Task: estimate the HSE06 + spin-orbit coupling result for a Zn0.3125Cd0.6875S0.75Se0.25/cadmium sulfide heterostructure on a (001) InP substrate.
Answer: electron barrier from the first layer into the second -0.172 eV, hole barrier from the first layer into the second 0.254 eV, theoretical first layer's gap 2.010 eV and theoretical second layer's gap 2.092 eV

Task: estimate the a dielectric-dependent hybrid + spin-orbit coupling result for a potassium niobate/LaxBi1−xGaO3 (x = 0.5) heterostructure on a (001) La0.5Bi0.5GaO3 substrate (remark: this method failed a lab check: barrier for electrons).
Answer: electron barrier from the first layer into the second 1.738 eV